DFT results

When Ca2MgN2 [Cc] is calculated with r²SCAN, the low-frequency dielectric constant is 15.9.

When AsI3Zn3 [Pm] is calculated with PBEsol, the low-frequency dielectric constant is 9.5.

We ran PBEsol on C4CaSe4 [I41/amd] (remark: doubtful) and found that its low-frequency dielectric constant is 11.8.

When PSbSiZn [Cc] is calculated with r²SCAN (remark: doubtful), the low-frequency dielectric constant is 13.7.

We ran PBEsol on CdIn2TeSSe2 [P1] (remark: doubtful) and found that its low-frequency dielectric constant is 11.8.

We ran r²SCAN on Mg4S3Se2Zn [R3m] (-0.5% (0001) biaxial strain) and found that its low-frequency dielectric constant is 6.9.

When Ba3La4S9 [R3] is calculated with PBEsol, the low-frequency dielectric constant is 15.0.

When AlCsH6LiRb [P3m1] is calculated with PBEsol, the low-frequency dielectric constant is 8.0.

When CdCsLiS2 [I-4m2] is calculated with PBEsol, the low-frequency dielectric constant is 10.5.

We ran r²SCAN on Na2Pt2P2S7O [Cm] and found that its low-frequency dielectric constant is 8.9.

When Al2GaN3 [Imm2] (at 20 GPa) is calculated with PBEsol, the low-frequency dielectric constant is 8.2.

When LiNbO3-type zinc metatitanate [R3c] (under biaxial strain of +3% in the (0001) plane, other dimensions fixed) is calculated with r²SCAN, the low-frequency dielectric constant is 41.7. When unstrained ZnTiO3 (ilmenite, R-3) is measured, the static permittivity is 21 (ceramic, microwave, about 10 GHz).

When CaCl6GeNa2 [R3] (-0.75% (0001) biaxial strain) is calculated with r²SCAN, the low-frequency dielectric constant is 14.2.

We ran r²SCAN+D3(BJ) on GaInLi2Se4 [I-4] (+3% [001] uniaxial strain) and found that its low-frequency dielectric constant is 8.2.

We ran r²SCAN+D3(BJ) on Ca4F4SeTe [Cmmm] and found that its low-frequency dielectric constant is 14.6.

When AlGa4InN6 [P3m1] is calculated with PBEsol (remark: doubtful), the low-frequency dielectric constant is 10.8.